Computed values

Compound	Symmetry	Method	Mean distance between the zirconium site and the 7 closest atoms [Å]
HfSi4Zr3	Pm	DFT-LDA	2.749